GGA-PBEsol run on Ti3Mo2Zn, (101) film, about 9 Å thick ({310} on the underlying cubic axes), with V for the outermost Ti finished: calculated band gap Eg = 0.00 eV